Calculations on a nearest-neighbor P_Se–V_Se pair in 2H-tungsten diselenide (space group P63/mmc, no. 194) (2H structure, lattice parameters fixed at measured values, net charge -1) with r2SCAN (remark: such values missed their lab check, which had only other elements) yield an initial-state Se 3d core-level binding energy shift relative to the pristine crystal for an atom 3.8 Å from the defect center of -0.50 eV, an initial-state W 4f core-level binding energy shift relative to the pristine crystal for an atom 3.8 Å from the defect center of -0.58 eV, a Se 3d ΔBE (initial state, defective minus perfect crystal, 2-atom average at 4.2 Å from the defect center) of -0.29 eV, a Se 3d ΔBE (initial state, defective minus perfect crystal, 2-atom average at 4.3 Å from the defect center) of -0.36 eV, an initial-state Se 3d core-level binding energy shift relative to the pristine crystal for an atom 4.8 Å from the defect center of -0.28 eV and an initial-state Se 3d core-level binding energy shift relative to the pristine crystal for an atom 4.9 Å from the defect center of -0.36 eV.